{"compound": "4H-SiC", "space_group": "P63mc", "system": "Co on Si's site, 4H polytype, charge -1, spin 2, on the hexagonal site of Si, about Cs symmetry, nucleus: Co with 4 C at 1.98 to 2.00 Å, part of the defect and with the most spin", "method": "hybrid DFT (HSE06)", "remark": "the ground state is unsure", "net spin on the atom (in its Voronoi cell) [electrons]": 2.837, "net s spin on the atom (in its PAW sphere) [electrons]": 0.009, "net p spin on the atom (in its PAW sphere) [electrons]": 0.164, "net d spin on the atom (in its PAW sphere) [electrons]": 2.579}
{"compound": "diamond cubic Si", "space_group": "Fd-3m", "system": "Pt on Si's site next to interstitial H, charge 0, spin 1/2, about Cs symmetry, nucleus: Si with 4 Si at 2.35 to 2.36 Å, 3.95 Å from the atom with the most spin, mean of 2 alike", "method": "PBEsol on HSE06 geometries", "net spin on the atom (in its Voronoi cell) [electrons]": 0.021}